Formula, Symmetry, System, Theory, WF [eV], measured
UV2Al20, Fd-3m, "(111) surface, ending in 3 Al over 3 Al and 6 Al", DFT (r2SCAN), 4.5, -
D023 zirconium trialuminide, #139, "(101) facet, top layer half a plane of Al, then Al, Al and Zr", DFT (r2SCAN), 4.4, "ZrAl3 (phase not stated): work function 3.31 eV (1400 K, approximate)"
intermetallic CaNi5, #191, "(0001) facet, top layer CaNi2, then 3 Ni", DFT (r2SCAN), 3.9, -
niobium ruthenium boride Nb2RuB2, #128, "(100) facet, top layer half a plane of Ru, then 2 B", DFT (r2SCAN), 4.1, -
scandium rhodium boride Sc2RhB6, #55, "(010) facet, top layer B, then B and Sc", DFT (r2SCAN), 4.1, -
intermetallic MnCo3Al2, #164, "(10-10) facet, top layer MnCo2Al, then Co2Al2", DFT (r2SCAN), 4.3, -
yttrium manganese germanide YMn6Ge6, #191, "(0001) facet, top layer Ge, then 3 Mn", DFT (r2SCAN), 4.7, -
SrInSn, P63/mmc, "(10-14) surface, ending in In over Sn, Sn, In and 4 Sr", DFT (r2SCAN), 3.8, -
intermetallic Sr4Ca3Mg, #123, "(001) facet, top layer Sr, then Ca, Sr, Ca, Sr and Mg", DFT (r2SCAN), 2.6, -
intermetallic TbMn4Al8, #139, "(101) facet, top layer Al, then Al and Mn2Al2", DFT (r2SCAN), 4.4, -
intermetallic Nd3Au3Bi4, #220, "(100) facet, top layer half a plane of Nd2Au2, then 2 Bi", r2SCAN+rVV10, 4.1, -
TiTa3N4, Pm-3m, "(221) surface, ending in 2 N (out of Ta2N2) over TiTaN2", DFT (r2SCAN), 4.3, -
CeErS3, P21/m, "(001) surface, ending in Ce over S", DFT (r2SCAN), 3.6, -
tantalum cobalt boride TaCo2B, #14, "(010) facet, top layer 2 Co, then TaB", DFT (r2SCAN), 4.4, -
NaZr2AsTe2, #166, "(01-12) facet, top layer Te, then Zr", r2SCAN+rVV10, 4.2, -
SmRh3C, Pm-3m, "(110) surface, ending in 2 Rh over SmRhC", DFT (r2SCAN), 4.0, -